Simulation summary

r2SCAN run on TiZn₅ in Immm, orthorhombic finished: resistivity times mean free path along worst axis = 21.8 ×10⁻¹⁶ Ω m²
r2SCAN run on Sc₂Rh₅AuB₂ in P4/mbm, tetragonal finished: reflectance (450 nm) = 51 %, reflectance (550 nm) = 57 %, reflectance (633 nm) = 59 %, reflectance (650 nm) = 60 %
r²SCAN+rVV10 run on TlSrPO4 in P21/m finished: energy above hull = 84 meV/atom, cohesive energy = 5.31 eV/atom, density = 5.39 g/cm³, formation energy with spin-orbit coupling = -2.535 eV/atom
r²SCAN+rVV10 run on Mg₄ZnO₄(OH)₂ in P3̄m1, trigonal finished: energy above hull = 27 meV/atom, cohesive energy = 4.72 eV/atom, density = 3.78 g/cm³
r2SCAN run on MoFeSn in F4̄3m, cubic finished: mean electron effective mass = 0.17 electron masses
r2SCAN run on LaPd₂Al₈ in C2/m, monoclinic finished: reflectance (450 nm) = 59 %, reflectance (550 nm) = 59 %, reflectance (633 nm) = 61 %, reflectance (650 nm) = 61 %
r2SCAN run on ScMgSb in P4/nmm finished: site moments (Sc) = 0.39 μB
r2SCAN run on CaCuSn in Pnma finished: plasma frequency = 3.84 eV, rms Fermi velocity = 5.31 ×10⁵ m/s, resistivity times mean free path = 18.9 ×10⁻¹⁶ Ω m², lowest plasma frequency = 3.11 eV, highest plasma frequency = 4.70 eV, resistivity times mean free path along best axis = 12.7 ×10⁻¹⁶ Ω m²